DFT results

the reactant complex of the gas-phase protolysis Hf(NH2)Cl3 + NH3 → Hf(NH2)2Cl2 + HCl, singlet; ωB97X-D3(BJ); Hf-Cl distance (bond that the reaction breaks) 2.38 Å; Hf-Cl Mayer bond order (bond that the reaction breaks) 1.02; H-N distance (bond that the reaction breaks) 1.02 Å; H-N Mayer bond order (bond that the reaction breaks) 0.97; Hf-N distance (bond that the reaction forms) 2.40 Å; Hf-N Mayer bond order (bond that the reaction forms) 0.36
4H-SiC, pair made of a Si antisite on the C site and a vanadium dopant on a Si site, 4H polytype, charge -1, spin 1, on the quasi-cubic site of C and the quasi-cubic site of Si, about C3v symmetry, nucleus: Si with 4 C at 1.84 to 1.89 Å, 3.18 Å from the atom with the most spin, mean of 6 alike; DD-PBE0 on HSE06 geometries; net spin on the atom (in its Voronoi cell) 0.007 electrons
amorphous InGaO_x (In/Ga = 1/2), Ga atom (bonded to 4 O; 3.25 Å from the defect) at an O vacancy (charge +2; the missing O was bonded to 2 In and 2 Ga; nearest metals Ga at 2.3 Å, In at 2.4 Å, Ga at 2.4 Å, In at 2.4 Å and Ga at 3.3 Å); HSE06 on r2SCAN geometries (remark: such values missed their lab check; a learned potential made the glass; the sign means little, as η is near 1); quadrupole coupling C_Q of ⁷¹Ga 24.8 MHz
O1 Zn1, Al–Cu complex (Al_Zn–Cu_Zn), charge +1, Cs symmetry, atom: the defect's Al, with 4 O as neighbours; DFT (r2SCAN); single-atom (Einstein) wavenumber (stiffest axis, with all other atoms held) 509 cm-1; single-atom (Einstein) wavenumber (middle axis, with all other atoms held) 500 cm-1; single-atom (Einstein) wavenumber (softest axis, with all other atoms held) 497 cm-1
amorphous-phase InGaZnO4, reaction Ga-O + CH3OH → Ga-OCH3 + H-O of one molecule with one Ga-O bond, at a typical 1.86 Å Ga–O bond (attacked Ga with CN = 5 to O, leaving O bound to 2 Ga + 1 In + 1 Zn, angles 91°, 100° and 158° to the bond); rev-vdW-DF2 on r2SCAN+rVV10 geometries (remark: not checked against measurements; a learned potential made the glass; other bonds change too; the search is unsure in glasses with a metal; includes a lasting rearrangement of the glass); energy of the molecule beside the bond before it reacts (relative to the free gas and the empty glass) 2.00 eV
*CH3F → *CH3 + *F over Pt(111); harmonic transition-state theory on optB88-vdW//rev-vdW-DF2 (remark: the same calculation in rev-vdW-DF2 missed its lab check on barriers); log10 of the forward rate constant in s⁻¹ (200 °C) -5.8; log10 of the forward rate constant in s⁻¹ (300 °C) -2.7; log10 of the forward rate constant in s⁻¹ (400 °C) -0.4; log10 of the backward rate constant in s⁻¹ (300 °C, per site at unit coverages) -1.5; log10 of the reaction probability per collision from the gas (300 °C) -14.6
baddeleyite-type HfO2, C–Li complex (C_O–Li_i), charge +1, on the O site with 4 Hf at 2.14 to 2.25 Å, atom: Li with 5 O at 1.86 to 2.40 Å, 1 C at 2.26 Å and 5 Hf at 2.59 to 2.81 Å, part of the defect; DFT (r2SCAN); Bader charge of Li (ground state) 0.83 e
cubic Y2O3 in Ia-3, no. 206, Al–N complex (Al_Y–N_O), charge -1, on the Y site with 6 O at 2.25 to 2.33 Å, atom: N with 1 Al at 1.91 Å and 3 Y at 2.32 to 2.38 Å, part of the defect; HSE06 ΔSCF on r2SCAN geometries (remark: such values missed their lab check); core-level N 1s binding-energy shift (relative to N on O's site at charge -1) 0.36 eV
Ge(100)-(2×1), with one Cl on each dimer atom, etch step (*Ge)2(*GeCl)GeCl + H2O(g) → (*Ge)2GeCl(OH) + *GeHCl (H2O breaking the Ge-Ge dimer bond), 1.28 nm² cell; HSE06-D3(BJ)//r2SCAN+rVV10 (remark: r2SCAN+rVV10 missed its lab check on barriers); activation barrier (from the adsorbed state) 1.55 eV; overall barrier (largest rise from any state to a later one) 1.55 eV
5-atom platinum nucleus on the clean RuAl(110) surface, lowest-energy structure found, unreacted with the surface; DFT-PBEsol (remark: the same calculation in r2SCAN+rVV10 missed its lab check; a larger cell may hold a lower, longer shape; the program warned about an electronic state); binding energy per atom against free atoms (positive if bound) 6.34 eV
C5H5 adsorbate layer on the rhodium (100) surface, in-plane cell area 1.16 nm²; rev-vdW-DF2; work function (0.9 per nm²) 4.66 eV; mean Bader charge per adsorbate (0.9 per nm²) -0.16 e; work function (1.7 per nm²) 4.18 eV; mean Bader charge per adsorbate (1.7 per nm²) -0.23 e; work function (2.6 per nm²) 3.92 eV; mean Bader charge per adsorbate (2.6 per nm²) -0.28 e
reaction Si3H8* → SiH3SiHSiH3* + H* on Ni-terminated δ-Ni2Si(100) (axes b < a < c) precovered with 2.9 PF3 per nm², in-plane cell area 1.05 nm²; optB88-vdW//rev-vdW-DF2 (remark: the same calculation in rev-vdW-DF2 missed its lab check on clean surfaces' barriers; the layer rearranges into a higher form than its reference, and a lower one may exist; an adsorbate has partly split); reverse activation barrier from the separately adsorbed products 0.28 eV
V in Im-3m, interstitial B, under 1 bar each of B2H6 and H2, if no compound forms; RPBE on rescaled r2SCAN geometries (remark: the same calculation in r2SCAN missed its lab check on heats of solution; run without spin, though r2SCAN would give the crystal moments; beyond the dilute limit, so only a formal value); log10 of the solubility in B atoms per host atom (100 °C) 4.1; log10 of the solubility in B atoms per host atom (400 °C) 4.8; log10 of the solubility in B atoms per host atom (800 °C) 5.2
amorphous SiO2 with a surface OH density of 4.1 nm⁻², band of the N-C stretch of CH2 bonded to C and N (mixed with the N-C stretch of CH3 bonded to N; C-C stretch of CH3 bonded to C; the 2nd highest in wavenumber of 3 such; one mode per cell) at the reacting site before the step O-H* + O-Hf(NEtMe)3* → (O)2Hf(NEtMe)2* + HNEtMe (earlier: Hf(NEtMe)4 binds at O-H and loses NEtMe as HNEtMe), in-plane cell area of 1.5 nm²; rev-vdW-DF2 (remark: not checked against measurements; one small patch, and a learned potential made the glass); infrared intensity (per cell, field normal to the surface) 0.4 km/mol
V_O with extra H near the Al2O3-on-4H-SiC(0001) interface, 0.8 Å into a-Al2O3 from interface 1 (a-Al2O3 on Si-face (0001) 4H-SiC); hybrid DFT (HSE06) (remark: one site in one model; one charge is only metastable; the passivant doesn't stay bonded at the defect; this method missed its lab check); transition level above valence band of 4H-SiC (+2/+1) -0.29 eV
Ca/Hf co-doped BaTiO3 perovskite (4 Ca replacing Ba and 4 Hf replacing Ti per 8 f.u.), one SQS supercell relaxed to zero stress, P1 symmetry; r2SCAN+rVV10 (remark: not checked against measurements); effective coordination number of Ca 7.6; largest displacement of Ca from its ideal site 0.57 Å; mean bond length of Ti 1.939 Å; shortest bond of Ti 1.795 Å; effective coordination number of Ti 5.1; largest displacement of Ti from its ideal site 0.26 Å
reaction Ni(dmap)2* → Ni(CH3N(CH3)CH2C(CH3)O)(dmap)* + H* on Al/Ni-terminated NiAl(110) precovered with 1.2 dmap per nm², 1.64 nm² cell, dmap: 1-dimethylamino-2-propoxide; harmonic transition-state theory on RPBE//rev-vdW-DF2 (remark: the layer has a lower arrangement that the search missed; the search may have missed a lower arrangement of the layer; any barrier to entering the layer is left out; may be too fast, as any rise to the separated fragments isn't counted); log10 of the reaction probability per collision from the gas (300 °C, if the layer doesn't block it) -24.9
C replacing O near the interface of an amorphous SiO2 layer on amorphous InGaZnO4, 2.5 Å deep in a-InGaZnO4, measured from interface 2; DFT (r2SCAN) (remark: one site in one model; the glass itself may hold the carrier; includes a wider rearrangement of the stack; an unsure charge correction; the same calculation in HSE06 missed its lab check); transition level above valence band of amorphous InGaZnO4 (+6/+4) 0.93 eV
the reaction H2* + I* → HI* + H* on Al-terminated D023-ZrAl3(110); harmonic transition-state theory on RPBE//rev-vdW-DF2; log10 of the forward rate constant in s⁻¹ (200 °C, per site at unit coverages) -6.3; log10 of the forward rate constant in s⁻¹ (300 °C, per site at unit coverages) -3.5; log10 of the forward rate constant in s⁻¹ (400 °C, per site at unit coverages) -1.5; log10 of the backward rate constant in s⁻¹ (300 °C, per site at unit coverages) 11.3
amorphous GaZnO_x (Ga/Zn = 5/1), Zn atom (bonded to 4 O; 3.21 Å from the defect) at interstitial H (charge -1; as a hydroxyl; nearest metals Ga at 2.4 Å, Ga at 2.6 Å, Zn at 2.7 Å, Ga at 3.0 Å and Ga at 3.2 Å); LAK on r2SCAN geometries (remark: such values missed their lab check; a learned potential made the glass; metals trap two of the electrons; includes a lasting rearrangement of the glass); quadrupole coupling C_Q of ⁶⁷Zn -23.1 MHz
amorphous HfO2 capacitor with TiN(001) electrodes, Ti atom (bonded to 1 H at 1.76 Å and 5 N at 2.03 to 2.15 Å; bonded to the added H; in the electrode's outer plane) at interstitial H (1.6 Å into the amorphous HfO2 from the electrode's outer plane) in a stack; LAK ΔSCF on r2SCAN geometries (remark: atoms' shifts narrowly missed their lab check; one small model of the interface; the stack has a lower, rebuilt form; includes a wider rearrangement of the stack; atoms move off their sites); core-level Ti 2p binding-energy shift (relative to the same atom without the defect) -0.26 eV
clean hexagonal La2O3(0001), Hf atom (bonded to 4 Cl, and to O of the surface) of intact adsorbed HfCl4, adsorbed at an areal density of 0.83/nm²; r2SCAN ΔSCF on r2SCAN+rVV10 geometries (remark: its lab check passed, but had no case like this; its calibration, in a metal, may not carry over; a little less sure, as it converged slowly; less sure for a transition metal in a compound); core-level Hf 4f7/2 binding energy (from the vacuum level of the adsorbate-free surface, calibrated to one measured line) 21.59 eV
Si4O5N2 on (001)-oriented Si, N atom (bonded to 3 Si at 1.75 to 1.88 Å; 2.9 Å from the defect's centre; 2.0 Å into the amorphous Si4O5N2 from the interface) at an N vacancy (charge 0; spin moment 1 μB; 1.6 Å into the amorphous Si4O5N2 from the interface) in a stack; r2SCAN ΔSCF on HSE06 geometries (remark: atoms' shifts narrowly missed their lab check; one small model of the interface; the mean of any spin-split line; the carrier is trapped on other atoms nearby); core-level N 1s binding-energy shift (relative to the mean line inside the amorphous Si4O5N2 without the defect) 0.05 eV
monoclinic Ga2O3, Mo dopant on a Ga site (Mo_Ga), Ga site type: 4 × O at mean 1.84 Å, spin polarization 0 μB at q = +3 and 1 μB at q = +2, metastable minimum used for q = +2; DD-r2SCAN (remark: such barriers missed their lab check, and real ones can be far lower); classical capture barrier from the configuration-coordinate curves (electron capture at charge +3) 1.04 eV; Marcus capture barrier (electron capture at charge +3) 0.75 eV